Task: estimate the DFT-r2SCAN result for Ga6ON5 (R3m, no. 160).
Answer: volume 11.5 Å3/atom

Q: What does DFT-HSE06 give for Lu2Mo4O15 (P21/c, no. 14)?
A: The volume is 15.8 Å3/atom.

Q: What does DFT-r2SCAN give for TaCoSi (Pnma, no. 62)?
A: The volume is 13.0 Å3/atom.

Q: What does r²SCAN+rVV10 give for Cs2ZrO3 (Cmcm, no. 63)?
A: The volume is 21.3 Å3/atom.

Task: estimate the DFT-r2SCAN result for Cs4Zn6Ga4SnBi12 (I-43m).
Answer: volume 31.9 Å3/atom

Task: estimate the DFT-r2SCAN result for LiFe3Te4 (P-43m).
Answer: volume 28.6 Å3/atom

Task: estimate the DFT-r2SCAN result for Ni6Fe3S8 (R3m, no. 160).
Answer: volume 15.4 Å3/atom

Task: estimate the r²SCAN+rVV10 result for Ga2SnSe3 (P63mc).
Answer: volume 27.0 Å3/atom

Q: What does r²SCAN+U give for ScCrTeO6 (P-31c)?
A: The volume is 11.2 Å3/atom.

Q: What does DFT-r2SCAN give for La4Rh6O19 (I23)?
A: The volume is 12.4 Å3/atom.

Q: What does DFT-r2SCAN give for SnMoO2 (C2/m, no. 12)?
A: The volume is 14.7 Å3/atom.

Q: What does r²SCAN+rVV10 give for Sc15Os5C19 (Cm, no. 8)?
A: The volume is 11.7 Å3/atom.